DFT-PBEsol gives O substituting for C (O_C) in 4H-carborundum (polytype: 4H, site: C (hexagonal), charge: +1, unpaired electrons: 1) (remark: from a small supercell, whose images affect the defect strongly) a dNN(O–Si) of 1.87 Å, a bond-stretching force constant k between O and its nearest Si neighbor of 2.0 eV/Å², a 2nd to 3rd shortest O–Si interatomic distance of 1.89 Å, a bond-stretching force constant between oxygen and each of its 2nd to 3rd closest silicon atoms of 1.1 eV/Å², a distance between O and its 4th closest Si neighbour of 2.43 Å and a k_stretch(O–Si) for the 4th nearest Si of 0.0 eV/Å².